We ran DFT-HSE06 on a native Te interstitial (Te_{i}) in BaGeTeO6 in P312 and found that its ε(+1/0) − Ev is 3.19 eV and its Ec − ε(+1/0) is 1.83 eV.